{"formula": "amorphous Al2O3 on amorphous In3GaZn2O8", "case": "Al atom (bonded to 5 O at 1.82 to 2.06 Å; 2.3 Å from the defect's centre; 5.5 Å into the amorphous Al2O3 from the other interface) at an O vacancy (charge +2; 4.2 Å into the amorphous Al2O3 from the interface) in a stack", "xc": "DFT-HSE06", "remark": "one small model of the interface; includes a wider rearrangement of the stack; an unsure alignment", "net charge on Al from ground-state IAO population analysis [e]": 1.34}